r²SCAN ΔSCF on r²SCAN+rVV10 geometries run on clean Co(0001) surface, surface Co atom (bonded to 9 Co, and to C of the adsorbate; 0.1 Å above the adsorbate-free surface's top heavy atom) beside intact adsorbed W(CO)6, coverage 1.19 per nm² (remark: its lab check passed, but had no case like this; its calibration, in a metal, may not carry over; at best metastable, as a reacted form is lower; about the mean of a spin-split line) finished: Co 2p3/2 BE (vs. E_F, one-point calibration to experiment) = 778.48 eV